First-principles data

Compound  Symmetry  Theory  Result  experiment
HfTaPd₆  P6₃/mmc  r2SCAN  D_calc 13.37 g/cm^3; decomposition energy ΔEd (compound minus competing phases) 29 meV atom⁻¹; cohesive energy per atom 5.52 eV atom⁻¹; electronic DOS g(EF) 0.30 per eV per atom  -
P₂O₅  Fdd2  r2SCAN  D_calc 2.66 g/cm^3; decomposition energy ΔEd (compound minus competing phases) 7 meV atom⁻¹; cohesive energy per atom 5.11 eV atom⁻¹  density 2.72 g/cm³ (O-form, orthorhombic); P2O5 (hexagonal, R3c): cohesive energy 4.9512 eV per atom (0 K)
In4SbAsP2  Pc  r²SCAN+rVV10  D_calc 5.29 g/cm^3; decomposition energy ΔEd (compound minus competing phases) 22 meV atom⁻¹; cohesive energy per atom 3.24 eV atom⁻¹  -
RbKLi₂Mn₄As₄  Cm  r2SCAN  D_calc 3.88 g/cm^3; decomposition energy ΔEd (compound minus competing phases) 72 meV atom⁻¹; cohesive energy per atom 3.05 eV atom⁻¹  -
Sc₄Hf₃Zr₂C₆N₂HF  R3m  r2SCAN  D_calc 7.32 g/cm^3; decomposition energy ΔEd (compound minus competing phases) 34 meV atom⁻¹; cohesive energy per atom 6.96 eV atom⁻¹; electronic DOS g(EF) 0.08 per eV per atom  -
CrVO4-type FeVO₄  -  r²SCAN+U  D_calc 3.96 g/cm^3; decomposition energy ΔEd (compound minus competing phases) 4 meV atom⁻¹  FeVO4 (P-1): density 3.68 g/cm³
Na11CuC12O12N12  C2  r2SCAN  D_calc 2.68 g/cm^3; decomposition energy ΔEd (compound minus competing phases) 27 meV atom⁻¹; cohesive energy per atom 5.18 eV atom⁻¹  -
Ca₁₂Si₃O₁₆(OH)₄  P2₁2₁2  r2SCAN  D_calc 3.11 g/cm^3; cohesive energy per atom 5.63 eV atom⁻¹  -
NaY₂Al₇C₇  P3̄m1  r2SCAN  D_calc 3.61 g/cm^3; decomposition energy ΔEd (compound minus competing phases) 32 meV atom⁻¹; cohesive energy per atom 5.51 eV atom⁻¹  -
orthorhombic SiSe₂  -  r²SCAN+rVV10  D_calc 3.67 g/cm^3; decomposition energy ΔEd (compound minus competing phases) 14 meV atom⁻¹; cohesive energy per atom 3.89 eV atom⁻¹  density 3.65 g/cm³; SiSe2 (phase not stated): cohesive energy 3.61 eV per atom (heats of formation)
WTeSe  Pnnm  r2SCAN  D_calc 8.81 g/cm^3; decomposition energy ΔEd (compound minus competing phases) 31 meV atom⁻¹; cohesive energy per atom 4.59 eV atom⁻¹  -
Sc7As3Se  P3m1  r2SCAN  D_calc 4.12 g/cm^3; decomposition energy ΔEd (compound minus competing phases) 126 meV atom⁻¹; cohesive energy per atom 4.70 eV atom⁻¹; electronic DOS g(EF) 0.56 per eV per atom  -
Ba₂OsO₆  Fm3̄m  PBEsol  D_calc 6.95 g/cm^3; decomposition energy ΔEd (compound minus competing phases) 47 meV atom⁻¹  -
CuCd2InS4  I-42m  r2SCAN  D_calc 4.76 g/cm^3; decomposition energy ΔEd (compound minus competing phases) 11 meV atom⁻¹; cohesive energy per atom 3.24 eV atom⁻¹  -
Mg4NiO5  Ama2  r²SCAN+U  D_calc 4.15 g/cm^3; decomposition energy ΔEd (compound minus competing phases) 79 meV atom⁻¹  -
Li₁₄Zn₁₂N₁₃  P1  r2SCAN  D_calc 4.76 g/cm^3; decomposition energy ΔEd (compound minus competing phases) 10 meV atom⁻¹; cohesive energy per atom 3.00 eV atom⁻¹; electronic DOS g(EF) 0.16 per eV per atom  -
Sc4Ir3Cd2  I4/mmm  r2SCAN  D_calc 9.91 g/cm^3; decomposition energy ΔEd (compound minus competing phases) 2 meV atom⁻¹; cohesive energy per atom 5.25 eV atom⁻¹; electronic DOS g(EF) 0.24 per eV per atom  -
HfZr₄Ti₂TcSe₁₆  C2/m  r²SCAN+rVV10  D_calc 5.70 g/cm^3; decomposition energy ΔEd (compound minus competing phases) 48 meV atom⁻¹; cohesive energy per atom 5.08 eV atom⁻¹  -
In₆Sb₂As₃P  P1  r²SCAN+rVV10  D_calc 5.55 g/cm^3; decomposition energy ΔEd (compound minus competing phases) 18 meV atom⁻¹; cohesive energy per atom 3.14 eV atom⁻¹  -
Be4TeSe3  R3m  r²SCAN+rVV10  D_calc 4.53 g/cm^3; decomposition energy ΔEd (compound minus competing phases) 36 meV atom⁻¹; cohesive energy per atom 4.06 eV atom⁻¹  -
Ba2LuZrHO5  Pmc21  r2SCAN  D_calc 6.75 g/cm^3; decomposition energy ΔEd (compound minus competing phases) 1 meV atom⁻¹; cohesive energy per atom 6.21 eV atom⁻¹  -
Ca₂NF  I4₁/amd  r2SCAN  D_calc 3.07 g/cm^3; decomposition energy ΔEd (compound minus competing phases) -71 meV atom⁻¹; cohesive energy per atom 4.72 eV atom⁻¹  -
Ni₂₇Os₂O₃₀  P1̄  r²SCAN+U  D_calc 7.31 g/cm^3; decomposition energy ΔEd (compound minus competing phases) 89 meV atom⁻¹  -
Na₂GeSe₃  Cmc2₁  r²SCAN+rVV10  D_calc 3.48 g/cm^3; decomposition energy ΔEd (compound minus competing phases) 45 meV atom⁻¹; cohesive energy per atom 3.25 eV atom⁻¹  Na2GeSe3 (monoclinic, second modification): density 3.72 g/cm³ (calculated from lattice parameters, X-ray)